When intermetallic Sc2Nb (C2/m, monoclinic) is calculated with r2SCAN meta-GGA, the R at λ = 450 nm is 58 %, the R at λ = 550 nm is 60 %, the R at λ = 633 nm is 60 % and the R at λ = 650 nm is 60 %.
When Hf2Co3Si4 (hafnium cobalt silicide) (Pbcn, orthorhombic) is calculated with r2SCAN meta-GGA, the electronic DOS at the Fermi energy is 0.50 per eV per atom.
When intermetallic Pt9InSn2 (P4/mmm, tetragonal) is calculated with r2SCAN meta-GGA, the imaginary part of the interband dielectric function at 3 eV is 17 and the imaginary part of the interband dielectric function at 5 eV is 7.2.
When BaAg6O4 (Pnna) is calculated with r2SCAN meta-GGA, the mean atoms-in-molecules (AIM) charge on Ag is 0.46 e, the mean atoms-in-molecules (AIM) charge on Ba is 1.57 e and the mean atoms-in-molecules (AIM) charge on O is -1.09 e.
When P4 S1 Se3 Y8 (R-3m, rhombohedral) is calculated with r2SCAN meta-GGA, the electronic DOS at the Fermi energy is 0.35 per eV per atom.
When NdFe12B6 (neodymium iron boride) (R-3m, rhombohedral) is calculated with r2SCAN meta-GGA, the M_tot (excl. 4f) is 25.81 μB per formula unit, the μ₀M (excl. 4f moments) is 1.49 T and the spin polarization P at EF (%, excl. 4f moments) is -30.
We ran r2SCAN meta-GGA on Lu4Os7Ge6 (lutetium osmium germanide) (Im-3m, cubic) and found that its mean atoms-in-molecules (AIM) charge on Lu is 1.69 e, its mean atoms-in-molecules (AIM) charge on Os is -0.77 e and its mean atoms-in-molecules (AIM) charge on Ge is -0.23 e.
We ran r2SCAN meta-GGA on intermetallic Ni4ZnGa (C2/m, monoclinic) and found that its electronic DOS at the Fermi energy is 0.65 per eV per atom.